First-principles data

Ni₂InSb (#4) (at 3 GPa) was studied in DFT (LDA), where its density of states within about 0.2 eV of the Fermi energy equals 0.437 states/eV per atom.
InGa₂AlO₆ (#8) was studied in HSE06@PBE, where its calculated Eg^dir equals 3.636 eV.